Simulation summary

Formula & Space group & Case & Functional & Remark & Result \\
\hline
Al$_3$Ga$_2$Zr & C2/c, monoclinic & (0 0 1)-oriented surface, 11.7 Å film & DFT (PBEsol) & - & electronic DOS in a window of about ±0.2 eV centered on the Fermi energy 0.350 states/eV per atom \\
Ti$_4$C$_3$O & R-3m, rhombohedral & (11-20)-oriented surface, 7.6 Å film & DFT (r2SCAN) & - & electronic DOS in a window of about ±0.2 eV centered on the Fermi energy 0.342 states/eV per atom \\
RhMoP & Pnma, orthorhombic & (0 1 0)-oriented surface, 3.9 Å film & DFT (r2SCAN) & - & electronic DOS in a window of about ±0.2 eV centered on the Fermi energy 1.201 states/eV per atom \\
Pt$_3$Fe$_2$Mo & P4/mmm, tetragonal & - & DFT (PBEsol) & - & electronic DOS in a window of about ±0.2 eV centered on the Fermi energy 0.661 states/eV per atom; spin polarization near E$_F$ -13.72 %; largest local magnetic moment (spin contribution) 2.931 μ_B \\
MnGeTe$_3$ & R-3, rhombohedral & sheet, 2 layers & rVV10 & doubtful: this method may have relaxed the cell to another structure than the given one & electronic DOS in a window of about ±0.2 eV centered on the Fermi energy 0.327 states/eV per atom; spin polarization near E$_F$ 57.74 %; largest local magnetic moment (spin contribution) 3.259 μ_B \\
MoNb & - & (110) film, about 9 Å thick, with Ta for the outermost Nb & DFT (r2SCAN) & - & electronic DOS in a window of about ±0.2 eV centered on the Fermi energy 0.871 states/eV per atom \\
Rh2NiSn & Fm-3m & (110) surface, 4.3 Å film & hybrid DFT (HSE06) & - & electronic DOS in a window of about ±0.2 eV centered on the Fermi energy 0.261 states/eV per atom; spin polarization near E$_F$ 4.65 %; largest local magnetic moment (spin contribution) 1.435 μ_B \\
Pd$_5$Pt & P-6m2, hexagonal & - & hybrid DFT (HSE06) & - & electronic DOS in a window of about ±0.2 eV centered on the Fermi energy 1.542 states/eV per atom \\